When the reaction OH* + H* → O* + H2(g) (elimination from an adsorbed fragment; the group's H leaves with the other site's H) at two neighbouring top atoms (In-OH and In-H) on H-terminated InN(0001) apart from the reaction site (3/4 ML H, 1.30 nm² supercell) is calculated with RPBE//r²SCAN+rVV10 (remark: not checked against measurements; the surface rearranged as it relaxed), the reaction energy ΔEr to the isolated products is 0.73 eV, the reaction energy ΔE before by-product desorption, products adsorbed is 0.78 eV and the product desorption energy is -0.05 eV.
When the reaction Pt(CH3)2(cod)* + O* → Pt(CH3)2* + cyclo[CH(O)CH2CH2CHCHCH2CH2CH]* on Pt(111) (cod: 1,5-cyclooctadiene) is calculated with r²SCAN+rVV10//rev-vdW-DF2 (remark: this method puts whole depositions too far uphill), the reaction energy with each species adsorbed separately is -0.24 eV.
We ran rev-vdW-DF2 on the reaction Ir(cod)(Cp)* → Ir(cod)* + (Cp)* on Ir(100) (cod: 1,5-cyclooctadiene) (remark: this method puts whole depositions too far uphill) and found that its reaction energy with each species adsorbed separately is -3.95 eV.
When the reaction Hf(NH2)Br2* → Hf(NH2)Br* + Br* on Hf/N-terminated HfN(100) is calculated with rev-vdW-DF2 (remark: this method puts whole depositions too far uphill), the reaction energy with each species adsorbed separately is -0.06 eV.
When the Langmuir–Hinshelwood step HCOOH* + Cl* → HCOO* + HCl* on the (321) surface of Mo precovered with 7.2 Cl per nm² (lateral cell area: 1.11 nm²) is calculated with r²SCAN+rVV10//rev-vdW-DF2 (remark: not checked against measurements; the layer rearranges into a higher form than its reference, and a lower one may exist), the reaction energy with each species adsorbed separately is 1.50 eV.
When the etch step (*N)SiF3 + ClF3(g) → *N(ClF2) + SiF4(g) (ClF3 breaking the last Si-N back bond; once the site has reacted with 2 HF) on β-Si3N4(0001) surface with 6.0 NH2 and 6.0 NH groups per nm² (A = 1.50 nm² per surface cell) is calculated with ωB97M-V//r²SCAN+rVV10 (remark: not checked against measurements), the overall reaction energy, separated reactants to separated products is -2.27 eV.
We ran rev-vdW-DF2 on the reaction ZrCp2Cl2* + H* → ZrCp2Cl* + HCl* on Si-terminated ZrSi2(021) (axes c < a < b) (remark: this method puts whole depositions too far uphill) and found that its reaction energy with each species adsorbed separately is 1.63 eV.
We ran r²SCAN+rVV10 on the reaction Ge-S + H2 → Ge-H + H-S of one molecule with one Ge-S bond in amorphous GeS2 (at one 2.22 Å bond picked as typical, with the attacked Ge bonded to 4 S, and the leaving S to 2 Ge at an angle of 106° to the bond) (remark: this method missed its lab check on reaction energies; a learned potential made the glass) and found that its reaction energy ΔE referenced to the isolated molecule and the bare glass, negative if favorable is 0.41 eV.
When dissociation of adsorbed AlI4 into AlI3* and I* on Al-terminated Al3Ti(110) is calculated with r²SCAN+rVV10//rev-vdW-DF2 (remark: this method puts whole depositions too far uphill; a pose with a barely broken bond is lower), the reaction energy with each species adsorbed separately is -1.12 eV.
We ran rev-vdW-DF2 on the H-elimination step cyclo[C(CCH3)CHCHCHCH]* → cyclo[C(CCH2)CHCHCHCH]* + H* on a CoSi2(110) slab with Co/Si termination (remark: not checked against measurements; the surface itself rearranges) and found that its reaction energy with each species adsorbed separately is 0.59 eV.
When the reaction CH2NC(CH3)NCH* → CHNC(CH3)NCH* + H* on Al/Ru-terminated RuAl(110) is calculated with rev-vdW-DF2 (remark: not checked against measurements), the reaction energy with each species adsorbed separately is -0.32 eV.
We ran RPBE//r²SCAN+rVV10 on the etch step XeF2(g) → 2 F (each on 1 Ta) + Xe (near the surface, with no covalent bond to it) (XeF2 breaking its Xe-F bond) on bare cubic TaN(100), distorted (A = 1.54 nm² per surface cell) (remark: not checked against measurements; its electronic state is in doubt; the ideal slab's distortion is peculiar to this cell) and found that its reaction energy from the separated reactants to the product is -6.89 eV.
When the reaction ZrCpCl3* + H* → ZrCpCl2* + HCl* on Al-terminated D023-ZrAl3(110) is calculated with rev-vdW-DF2 (remark: this method puts whole depositions too far uphill), the reaction energy with each species adsorbed separately is 1.34 eV.
We ran r²SCAN+rVV10 on the reaction Si-H + NH3 → Si-NH2 + H2 of one molecule with one Si-H bond in silicon-rich hydrogenated amorphous silicon nitride (SiN:H) with 13% H (modelled as Si52N56H16) (at one 1.48 Å bond picked as typical, with the attacked Si bonded to H at 1.48, N at 1.75, N at 1.76 and Si at 2.25 Å, and the leaving H to 1 Si) (remark: this method missed its lab check on reaction energies; the glass is a bond-switching model) and found that its overall reaction energy from the separated molecule and glass to the reacted glass and gaseous by-product (negative if exothermic) is -0.25 eV.
We ran r²SCAN+rVV10//rev-vdW-DF2 on the dissociation of adsorbed SiI2CH3 into adsorbed SiICH3 and I on the Si/Ti-terminated Ti5Si3(0001) surface (remark: not checked against measurements; run without spin, with rev-vdW-DF2's change with spin added; the program warned about an electronic state) and found that its reaction energy with each species adsorbed separately is -1.29 eV.
When the reaction Si-CH3 + HBr → Si-Br + CH4 of one molecule with one Si-CH3 bond in a-SiC:H (42 at.% H, Si40C44H60) (at one 1.89 Å Si–C bond chosen for a low-energy product, with the attacked Si bonded to 4 C and the leaving C bonded to 3 H and 1 Si at 104°, 109° and 122° to the bond) is calculated with r²SCAN on r²SCAN+rVV10 geometries (remark: the same calculation in r2SCAN+rVV10 missed its lab check on reaction energies; the glass is a bond-switching model), the overall reaction energy from the separated molecule and glass to the reacted glass and gaseous by-product (negative if exothermic) is -1.30 eV.